compound; symmetry; system; method; remark; ²⁹Si a_iso [MHz]; b(²⁹Si) (A∥ = a + 2b) [MHz]
4H-SiC; P63mc; Ga on Si's site next to interstitial O, 4H polytype, charge 0, spin 1/2, on the quasi-cubic site of Si, about Cs symmetry, nucleus: Si with 1 O at 1.65 Å and 3 C at 1.84 to 1.85 Å, 2.63 Å from the atom with the most spin; DD-PBE0 on HSE06 geometries; the isotropic part lacks core polarization; -58.2; -4.09
diamond cubic Si; Fd-3m; Ag on Si's site next to interstitial H, charge 0, spin 1, about C3v symmetry, nucleus: Si with 4 Si at 2.34 to 2.36 Å, 5.81 Å from the atom with the most spin, mean of 3 alike; r2SCAN on HSE06 geometries; "not fully relaxed; the isotropic part lacks core polarization"; -4.19; -0.68